First-principles data

Calculations on C36 TiCr2 [P63/mmc] (r2SCAN structure) with HSE06 + Boltzmann transport with a constant relaxation time (remark: the same calculation in r2SCAN missed its lab check on Hall coefficients for a constant mean free path; the mean Hall coefficient's sign depends on the scattering that is assumed) yield an ordinary weak-field Hall coefficient at 295 K (negative if electron-like) (field along a) of 0.779 ×10⁻¹⁰ m³/C, an ordinary weak-field Hall coefficient at 295 K (negative if electron-like) (field along c) of 4.61 ×10⁻¹⁰ m³/C and an ordinary weak-field Hall coefficient at 295 K (negative if electron-like) (averaged over directions) of 2.06 ×10⁻¹⁰ m³/C. With r2SCAN + Boltzmann transport with a constant relaxation time, we obtain for In₃Rh [P4₂/mnm] (r2SCAN structure) (remark: this method missed its lab check on Hall coefficients for a constant mean free path; a component's sign depends on the scattering that is assumed) an ordinary weak-field Hall coefficient at 295 K (negative if electron-like) (field along a) of -3.88 ×10⁻¹⁰ m³/C, an ordinary weak-field Hall coefficient at 295 K (negative if electron-like) (field along c) of -20.0 ×10⁻¹⁰ m³/C and an ordinary weak-field Hall coefficient at 295 K (negative if electron-like) (averaged over directions) of -9.24 ×10⁻¹⁰ m³/C. With PBEsol + Boltzmann transport with a constant mean free path, we obtain for NaTl [P6₃/mmc] (r2SCAN structure) (remark: the same calculation in r2SCAN missed its lab check; so anisotropic that a polycrystal's value can lie far from the mean) an ordinary weak-field Hall coefficient at 295 K (negative if electron-like) (field along a) of -57.6 ×10⁻¹⁰ m³/C, an ordinary weak-field Hall coefficient at 295 K (negative if electron-like) (field along c) of -14.8 ×10⁻¹⁰ m³/C and an ordinary weak-field Hall coefficient at 295 K (negative if electron-like) (averaged over directions) of -43.3 ×10⁻¹⁰ m³/C. Calculations on GeSc [Cmcm] (r2SCAN structure, axes c < a < b) with HSE06 + Boltzmann transport with a constant relaxation time (remark: the same calculation in r2SCAN missed its lab check on Hall coefficients for a constant mean free path; so anisotropic that a polycrystal's value can lie far from the mean) yield an ordinary weak-field Hall coefficient at 295 K (negative if electron-like) (field along a) of -0.652 ×10⁻¹⁰ m³/C, an ordinary weak-field Hall coefficient at 295 K (negative if electron-like) (field along b) of 4.39 ×10⁻¹⁰ m³/C, an ordinary weak-field Hall coefficient at 295 K (negative if electron-like) (field along c) of 9.94 ×10⁻¹⁰ m³/C and an ordinary weak-field Hall coefficient at 295 K (negative if electron-like) (averaged over directions) of 4.56 ×10⁻¹⁰ m³/C. With r2SCAN + SOC + Boltzmann transport with a constant mean free path, we obtain for NbSn2 [Fddd] (r2SCAN structure, axes a < b < c) (remark: the same calculation in r2SCAN missed its lab check; a component's sign depends on the scattering that is assumed) an ordinary weak-field Hall coefficient at 295 K (negative if electron-like) (field along a) of -2.03 ×10⁻¹⁰ m³/C, an ordinary weak-field Hall coefficient at 295 K (negative if electron-like) (field along b) of 4.09 ×10⁻¹⁰ m³/C, an ordinary weak-field Hall coefficient at 295 K (negative if electron-like) (field along c) of -0.191 ×10⁻¹⁰ m³/C and an ordinary weak-field Hall coefficient at 295 K (negative if electron-like) (averaged over directions) of 0.622 ×10⁻¹⁰ m³/C. With LAK + Boltzmann transport with a constant mean free path, we obtain for LaNi₂Sn₂ [P4/nmm] (r2SCAN structure) (remark: the same calculation in r2SCAN missed its lab check) an ordinary weak-field Hall coefficient at 295 K (negative if electron-like) (field along a) of 1.43 ×10⁻¹⁰ m³/C, an ordinary weak-field Hall coefficient at 295 K (negative if electron-like) (field along c) of -0.151 ×10⁻¹⁰ m³/C and an ordinary weak-field Hall coefficient at 295 K (negative if electron-like) (averaged over directions) of 0.904 ×10⁻¹⁰ m³/C. Calculations on PVZr [Pnma] (r2SCAN structure, axes b < a < c) with r2SCAN + SOC + Boltzmann transport with a constant relaxation time (remark: the same calculation in r2SCAN missed its lab check on Hall coefficients for a constant mean free path; the mean Hall coefficient's sign depends on the scattering that is assumed) yield an ordinary weak-field Hall coefficient at 295 K (negative if electron-like) (field along a) of 2.81 ×10⁻¹⁰ m³/C, an ordinary weak-field Hall coefficient at 295 K (negative if electron-like) (field along b) of -2.31 ×10⁻¹⁰ m³/C, an ordinary weak-field Hall coefficient at 295 K (negative if electron-like) (field along c) of -5.29 ×10⁻¹⁰ m³/C and an ordinary weak-field Hall coefficient at 295 K (negative if electron-like) (averaged over directions) of -1.60 ×10⁻¹⁰ m³/C. With HSE06 + Boltzmann transport with a constant mean free path, we obtain for B₂CLaNi₂ [I4/mmm] (r2SCAN structure) (remark: the same calculation in r2SCAN missed its lab check; a component's sign depends on the scattering that is assumed) an ordinary weak-field Hall coefficient at 295 K (negative if electron-like) (field along a) of -1.62 ×10⁻¹⁰ m³/C, an ordinary weak-field Hall coefficient at 295 K (negative if electron-like) (field along c) of -0.601 ×10⁻¹⁰ m³/C and an ordinary weak-field Hall coefficient at 295 K (negative if electron-like) (averaged over directions) of -1.28 ×10⁻¹⁰ m³/C.